Y₂Pd₅Cu₅ in Pmmm
functional: r2SCAN
density: 8.86 g/cm³
energy above competing phases: 38 meV/atom
cohesive energy: 4.52 eV/atom
states at Fermi level: 0.27 per eV per atom

Cu2InTe3 in Cc
functional: r2SCAN+rVV10
density: 6.21 g/cm³
energy above competing phases: 2 meV/atom
cohesive energy: 3.31 eV/atom
states at Fermi level: 0.41 per eV per atom

Ba₃Mn₂O₈ in R-3m
functional: r2SCAN+U
density: 5.33 g/cm³
energy above competing phases: 0 meV/atom
experimental value: density 5.25 g/cm³

GeSiTe₃ in P1
functional: r2SCAN+rVV10
density: 4.65 g/cm³
energy above competing phases: 8 meV/atom
cohesive energy: 3.35 eV/atom